Calculated properties

Within HSE06 hybrid DFT, tetragonal Ti$_{4}$O$_{5}$ in I4/m, no. 87 (+3% uniaxial deformation along [001]) is found to have a density of states within about 0.2 eV of the Fermi level of 0.244 states/eV per atom, an energy relative to the unstrained cell of 11.60 meV/atom and a uniaxial stress, positive in tension of 12.17 GPa. Within MS2, tetragonal Hg$_{3}$SeTe$_{2}$ in I$\bar{4}$m2, no. 119 ([100], [001] shear strain component = +1.2%) is found to have an energy relative to the unstrained cell of 0.282 meV/atom and a shear stress of 0.237 GPa.